Computed values

NdTa2Zr3 (space group P4/nmm, No. 129) by DFT-r2SCAN → volume per atom 23 Å3/atom
AgBeCs2Cu2F10 (space group Cm, No. 8) by a learned potential, on a structure that the potential relaxed and DFT didn't → V_MLIP (MLIP-relaxed geometry, not DFT-relaxed) 15.55 Å3/atom, E_f (MLIP energy and geometry, not DFT-relaxed) -2.361 eV/atom, machine-learned force field energy above the hull of competing phases (MLFF-optimised geometry, not optimised by DFT) 3 meV/atom
Mn7C (space group P4/mmm) by DFT-r2SCAN (remark: the magnetic order is undecided) → net magnetization 0.0 μ_B/atom
Fe5PdGa6 (space group Immm), no spin by DFT-r2SCAN → formation enthalpy 0.1 eV/atom
CuO5TaTi (space group P2_1, No. 4) by DFT-r2SCAN → calculated density 5.56 g/cm3, atomisation energy per atom 6.46 eV/atom
F7LaV (space group P2_1/c, No. 14) by r2SCAN+U+rVV10 (remark: the magnetic order is undecided) → maximum local moment m_max 0.77 Bohr magnetons, net magnetization 0.10 T, energy advantage of parallel spin alignment over the best alternative arrangement 0.0 meV per magnetic atom
Be3CoPd2 (space group P-3m1, No. 164) by DFT-r2SCAN → B0 173 GPa
BiMgNi2 (space group Cmcm, No. 63) by r2SCAN+rVV10 → volume per atom 18 Å3/atom